{"formula": "TaZrSi2", "sg": "Pmc21", "case": "same cell size and shape as HfZrSi2", "xc": "DFT-PBE", "mean NN distance [Å]": 2.594, "mean Ta-site bond distance (CN = 7) [Å]": 2.773}
{"formula": "Mn2VSbTe5", "case": "atomically thin sheet, strained +1% along both in-plane axes", "xc": "DFT-PBEsol", "mean NN distance [Å]": 2.820, "z_max − z_min of the atomic positions [Å]": 13.31, "shortest Sb–neighbor distance in the first coordination shell [Å]": 2.938, "distance from antimony to the furthest atom in its first coordination sphere [Å]": 3.158}
{"formula": "ordered Nb0.75Ta0.25O2", "sg": "C222", "case": "shear strain of +1.5% between the [100] and [001] directions", "xc": "DFT-PBEsol", "mean NN distance [Å]": 1.985, "shortest O–neighbor distance in the first coordination shell [Å]": 1.958, "distance from oxygen to the furthest atom in its first coordination sphere [Å]": 2.214}
{"formula": "AlSbO4", "sg": "P3121", "case": "(0001) plane strained biaxially by +3%, remaining dimensions unchanged", "xc": "DFT-PBE", "mean NN distance [Å]": 1.794, "shortest Sb–neighbor distance in the first coordination shell [Å]": 1.886, "distance from antimony to the furthest atom in its first coordination sphere [Å]": 1.893}
{"formula": "InS", "case": "sheet", "xc": "DFT-PBEsol", "mean NN distance [Å]": 2.518, "z_max − z_min of the atomic positions [Å]": 3.116, "lattice parameter a [Å]": 3.869, "lattice constant b [Å]": 10.91, "mean S-site bond distance (CN = 3) [Å]": 2.535}
{"formula": "ordered Sn0.5Ge0.5Bi2Se4", "case": "atomically thin sheet, strained -1.2% along both in-plane axes", "xc": "DFT-r2SCAN", "mean NN distance [Å]": 2.815, "z_max − z_min of the atomic positions [Å]": 11.16, "shortest Bi–neighbor distance in the first coordination shell [Å]": 2.833, "distance from bismuth to the furthest atom in its first coordination sphere [Å]": 3.079}
{"formula": "Ta3NbO10", "sg": "Pm", "case": "+4.5% shear strain between [100] and [001]", "xc": "DFT-PBE", "mean NN distance [Å]": 1.901, "shortest O–neighbor distance in the first coordination shell [Å]": 1.799, "distance from oxygen to the furthest atom in its first coordination sphere [Å]": 2.240}
{"formula": "KLaTi2O6", "sg": "Amm2", "case": "ε = +3% along [100], all other strain components zero", "xc": "DFT-PBEsol", "mean NN distance [Å]": 2.094, "shortest Ti–neighbor distance in the first coordination shell [Å]": 1.923, "distance from titanium to the furthest atom in its first coordination sphere [Å]": 2.073}
{"formula": "InAlO3", "sg": "R32", "case": "ε = +3% along [1-100], all other strain components zero", "xc": "DFT-PBEsol", "mean NN distance [Å]": 1.983, "shortest O–neighbor distance in the first coordination shell [Å]": 1.924, "distance from oxygen to the furthest atom in its first coordination sphere [Å]": 2.110}
{"formula": "MgZnSiO4", "sg": "C2/m", "case": "-3% uniaxial strain along [010], other dimensions held", "xc": "DFT-r2SCAN", "mean NN distance [Å]": 1.758, "shortest O–neighbor distance in the first coordination shell [Å]": 1.611, "distance from oxygen to the furthest atom in its first coordination sphere [Å]": 1.655}
{"formula": "BaCd2P2", "sg": "P-3m1", "case": "on the lattice of BaCd2As2", "xc": "DFT-PBE", "mean NN distance [Å]": 2.889, "mean P-site bond distance (CN = 4) [Å]": 2.775}
{"formula": "RhCuAl2", "sg": "P4mm", "case": "(001) plane strained biaxially by +2%, remaining dimensions unchanged", "xc": "DFT-PBE", "mean NN distance [Å]": 2.571, "shortest Cu–neighbor distance in the first coordination shell [Å]": 2.573, "distance from copper to the furthest atom in its first coordination sphere [Å]": 2.832}
{"formula": "TaNb2C3", "sg": "Immm", "case": "same cell size and shape as TaNb2N3", "xc": "DFT-r2SCAN", "mean NN distance [Å]": 2.198, "mean C-site bond distance (CN = 6) [Å]": 2.208}
{"formula": "Cd3BeS3Se", "sg": "R3m", "case": "shear strain of +4.5% between the [1-100] and [11-20] directions", "xc": "DFT-r2SCAN", "mean NN distance [Å]": 2.312, "shortest Be–neighbor distance in the first coordination shell [Å]": 2.136, "distance from beryllium to the furthest atom in its first coordination sphere [Å]": 2.292}
{"formula": "Ge2PBr", "case": "atomically thin sheet, strained +1% along both in-plane axes", "xc": "DFT-PBEsol", "mean NN distance [Å]": 2.481, "z_max − z_min of the atomic positions [Å]": 8.412, "shortest Br–neighbor distance in the first coordination shell [Å]": 2.662, "distance from bromine to the furthest atom in its first coordination sphere [Å]": 2.662}
{"formula": "TaZrCN", "sg": "P3m1", "case": "ε = +2.4% along [1-100], all other strain components zero", "xc": "DFT-PBEsol", "mean NN distance [Å]": 2.264, "shortest N–neighbor distance in the first coordination shell [Å]": 2.256, "distance from nitrogen to the furthest atom in its first coordination sphere [Å]": 2.350}
{"formula": "Rb2SnO2", "sg": "P212121", "case": "(001) plane strained biaxially by -1.5%, remaining dimensions unchanged", "xc": "DFT-PBE", "mean NN distance [Å]": 2.371, "shortest Sn–neighbor distance in the first coordination shell [Å]": 2.027, "distance from tin to the furthest atom in its first coordination sphere [Å]": 2.112}
{"formula": "ordered HfS0.5Se1.5", "case": "atomically thin sheet, strained +3% along both in-plane axes", "xc": "DFT-PBE", "mean NN distance [Å]": 2.654, "z_max − z_min of the atomic positions [Å]": 3.155, "shortest S–neighbor distance in the first coordination shell [Å]": 2.577, "distance from sulfur to the furthest atom in its first coordination sphere [Å]": 2.581}
{"formula": "TiS2", "case": "atomically thin sheet, same cell size and shape as TiSe2", "xc": "DFT-PBEsol", "mean NN distance [Å]": 2.428, "z_max − z_min of the atomic positions [Å]": 2.757, "mean S-site bond distance (CN = 3) [Å]": 2.428}
{"formula": "BaPbTi2O6", "sg": "Cm", "case": "same cell size and shape as BaPbZr2O6", "xc": "DFT-r2SCAN", "mean NN distance [Å]": 1.992, "mean Ti-site bond distance (CN = 6) [Å]": 2.120}
{"formula": "ordered In0.25Ga0.75P", "sg": "Cm", "case": "(100) plane strained biaxially by +3.6%, remaining dimensions unchanged", "xc": "DFT-PBEsol", "mean NN distance [Å]": 2.412, "shortest P–neighbor distance in the first coordination shell [Å]": 2.375, "distance from phosphorus to the furthest atom in its first coordination sphere [Å]": 2.574}
{"formula": "Cs2RbBiF6", "sg": "Fm-3m", "case": "+1.6% biaxial strain in the (001) plane, other dimensions held", "xc": "DFT-r2SCAN", "mean NN distance [Å]": 2.551, "shortest Cs–neighbor distance in the first coordination shell [Å]": 3.503, "distance from cesium to the furthest atom in its first coordination sphere [Å]": 3.529}
{"formula": "PbBr2", "sg": "Pnma", "case": "on the lattice of PbCl2", "xc": "DFT-PBEsol", "mean NN distance [Å]": 2.959, "avg. 1NN shell distance (Br site) [Å]": 3.009}
{"formula": "ordered Hf0.5Zr0.5NbO4", "sg": "P2/m", "case": "ε = +1.6% along [001], all other strain components zero", "xc": "DFT-PBE", "mean NN distance [Å]": 2.185, "shortest Nb–neighbor distance in the first coordination shell [Å]": 2.171, "distance from niobium to the furthest atom in its first coordination sphere [Å]": 2.195}
{"formula": "TaTiCN", "sg": "P4/mmm", "case": "shear strain of +1.8% between the [001] and [100] directions", "xc": "DFT-r2SCAN", "mean NN distance [Å]": 2.179, "shortest C–neighbor distance in the first coordination shell [Å]": 2.179, "distance from carbon to the furthest atom in its first coordination sphere [Å]": 2.188}
{"formula": "MnFeP2Se6", "case": "atomically thin sheet, same cell size and shape as MnFeP2S6", "xc": "DFT-PBEsol", "mean NN distance [Å]": 2.261, "z_max − z_min of the atomic positions [Å]": 3.253, "avg. 1NN shell distance (Se site) [Å]": 2.208}
{"formula": "NiAs-type MoN", "sg": "P63/mmc", "case": "shear strain of +6.75% between the [1-100] and [11-20] directions", "xc": "DFT-PBEsol", "mean NN distance [Å]": 2.148, "shortest N–neighbor distance in the first coordination shell [Å]": 2.148, "distance from nitrogen to the furthest atom in its first coordination sphere [Å]": 2.166}
{"formula": "ordered AlTe0.25Se0.25S0.5", "sg": "P3m1", "case": "same cell size and shape as Ga4TeSeS2", "xc": "PBE+D3(BJ)", "mean NN distance [Å]": 2.444, "mean Al-site bond distance (CN = 4) [Å]": 2.476}
{"formula": "Nb3S4Se2", "case": "atomically thin sheet", "xc": "DFT-PBEsol", "mean NN distance [Å]": 2.478, "z_max − z_min of the atomic positions [Å]": 3.462, "lattice parameter a [Å]": 3.343, "lattice constant b [Å]": 17.33, "mean Nb-site bond distance (CN = 6) [Å]": 2.502}
{"formula": "Pb2SbVO6", "sg": "Amm2", "case": "on the lattice of Pb2SbNbO6", "xc": "DFT-PBEsol", "mean NN distance [Å]": 1.985, "mean V-site bond distance (CN = 4) [Å]": 1.759}
{"formula": "GdAlO3", "sg": "R-3c", "case": "+3% uniaxial strain along [1-100], other dimensions held", "xc": "DFT-PBE", "remark": "doubtful: the cells may differ in a second way, such as a distortion that only some of them made, so their differences needn't come from the stated change", "mean NN distance [Å]": 1.998, "shortest O–neighbor distance in the first coordination shell [Å]": 1.911, "distance from oxygen to the furthest atom in its first coordination sphere [Å]": 1.960}
{"formula": "ordered ScIn0.5Ga0.5O3", "sg": "P-3m1", "case": "ε = +3% along [11-20], all other strain components zero", "xc": "DFT-PBE", "mean NN distance [Å]": 2.088, "shortest In–neighbor distance in the first coordination shell [Å]": 2.230, "distance from indium to the furthest atom in its first coordination sphere [Å]": 2.276}